We ran collision-limit rate theory on r2SCAN-D4//ωB97X-D3(BJ) on the gas-phase insertion HfI4 + SiF2 → Hf(SiF2I)I3 (remark: the same calculation in ωB97M-V missed its lab check on rates; no saddle was found, and the real rate may be far lower; may be far slower at low pressure; the bond is only partly broken in the product) and found that its log10 k∞ at 100 °C (upper limit, k∞ in cm³ molecule⁻¹ s⁻¹) is -9.5, its log10 k∞ at 200 °C (upper limit, k∞ in cm³ molecule⁻¹ s⁻¹) is -9.5, its log10 k∞ at 300 °C (upper limit, k∞ in cm³ molecule⁻¹ s⁻¹) is -9.6 and its log10 k∞ at 400 °C (upper limit, k∞ in cm³ molecule⁻¹ s⁻¹) is -9.9.
When the vapor-phase protolysis CoCl2 + CH3CH(CH3)OH -> Co(CH3CH(CH3)O)Cl + HCl is calculated with collision-limit rate theory on ωB97M-V//ωB97X-D3(BJ) (remark: this method missed its lab check on rates; no saddle was found, and the real rate may be far lower), the log10 k∞ at 100 °C (upper limit, k∞ in cm³ molecule⁻¹ s⁻¹) is -17.8, the log10 k∞ at 200 °C (upper limit, k∞ in cm³ molecule⁻¹ s⁻¹) is -16.1, the log10 k∞ at 300 °C (upper limit, k∞ in cm³ molecule⁻¹ s⁻¹) is -15.0 and the log10 k∞ at 400 °C (upper limit, k∞ in cm³ molecule⁻¹ s⁻¹) is -14.2.
We ran collision-limit rate theory on PW6B95-D3(BJ)//ωB97X-D3(BJ) on the protolysis reaction GaF3(g) + (CH3)2NNH2(g) → Ga(CH3N(CH3)NH)F2(g) + HF(g) (remark: the same calculation in ωB97M-V missed its lab check on rates; no saddle was found, and the real rate may be far lower; the pair may be trapped as a complex) and found that its log10 k∞ at 100 °C (upper limit, k∞ in cm³ molecule⁻¹ s⁻¹) is -14.0, its log10 k∞ at 200 °C (upper limit, k∞ in cm³ molecule⁻¹ s⁻¹) is -13.2, its log10 k∞ at 300 °C (upper limit, k∞ in cm³ molecule⁻¹ s⁻¹) is -12.7 and its log10 k∞ at 400 °C (upper limit, k∞ in cm³ molecule⁻¹ s⁻¹) is -12.4.
When the gas-phase reaction In(NH2)F2 + NH3 → In(NH2)2F + HF is calculated with collision-limit rate theory on PW6B95-D3(BJ)//ωB97X-D3(BJ) (remark: the same calculation in ωB97M-V missed its lab check on rates; no saddle was found, and the real rate may be far lower; the pair may be trapped as a complex), the log10 k∞ at 100 °C (upper limit, k∞ in cm³ molecule⁻¹ s⁻¹) is -15.7, the log10 k∞ at 200 °C (upper limit, k∞ in cm³ molecule⁻¹ s⁻¹) is -14.3, the log10 k∞ at 300 °C (upper limit, k∞ in cm³ molecule⁻¹ s⁻¹) is -13.4 and the log10 k∞ at 400 °C (upper limit, k∞ in cm³ molecule⁻¹ s⁻¹) is -12.7.
When the protolysis reaction IrCl(CO)3(g) + (CH3)3CNH2(g) → Ir((CH3)3CNH)(CO)3(g) + HCl(g) is calculated with collision-limit rate theory on PBE0-D3(BJ)//ωB97X-D3(BJ) (remark: the same calculation in ωB97M-V missed its lab check on rates; no saddle was found, and the real rate may be far lower), the log10 k∞ at 100 °C (upper limit, k∞ in cm³ molecule⁻¹ s⁻¹) is -23.7, the log10 k∞ at 200 °C (upper limit, k∞ in cm³ molecule⁻¹ s⁻¹) is -21.0, the log10 k∞ at 300 °C (upper limit, k∞ in cm³ molecule⁻¹ s⁻¹) is -19.3 and the log10 k∞ at 400 °C (upper limit, k∞ in cm³ molecule⁻¹ s⁻¹) is -18.0.
We ran collision-limit rate theory on ωB97M-V//ωB97X-D3(BJ) on the gas-phase reaction W(CH3O)3Cl2 + CH3OH → W(CH3O)4Cl + HCl (remark: this method missed its lab check on rates; no saddle was found, and the real rate may be far lower; a second search found a slower path, over a saddle; strong spin-orbit coupling is left out) and found that its log10 k∞ at 100 °C (upper limit, k∞ in cm³ molecule⁻¹ s⁻¹) is -12.6, its log10 k∞ at 200 °C (upper limit, k∞ in cm³ molecule⁻¹ s⁻¹) is -12.1, its log10 k∞ at 300 °C (upper limit, k∞ in cm³ molecule⁻¹ s⁻¹) is -11.8 and its log10 k∞ at 400 °C (upper limit, k∞ in cm³ molecule⁻¹ s⁻¹) is -11.6.